Computed values

Si5CGe4 [R3m], +2% uniaxial strain along [0001], other dimensions held by r²SCAN → density of states within about 0.2 eV of the Fermi energy 0.054 states/eV per atom, strain energy E<sub>s</sub> 5.099 meV atom⁻¹, longitudinal stress in uniaxial tension (+) or compression (−) 4.280 GPa
SnZnTe<sub>2</sub> [#166] by GGA-PBE → density of states within about 0.2 eV of the Fermi energy 0.315 states/eV per atom, average v<sub>F</sub> 6.994 10⁵ m/s
Ti<sub>5</sub>Al<sub>2</sub>C<sub>3</sub> [#166], uniaxially strained by +2% along [1-100] by GGA-PBEsol → density of states within about 0.2 eV of the Fermi energy 0.311 states/eV per atom, strain energy E<sub>s</sub> 4.948 meV atom⁻¹, longitudinal stress in uniaxial tension (+) or compression (−) 6.194 GPa
CsCl-type TiRu, +3.6% biaxial strain parallel to (111) by GGA-PBE → density of states within about 0.2 eV of the Fermi energy 0.280 states/eV per atom, average v<sub>F</sub> 5.979 10⁵ m/s, strain energy E<sub>s</sub> 34.05 meV atom⁻¹, mean in-plane stress (negative in compression) 10.79 GPa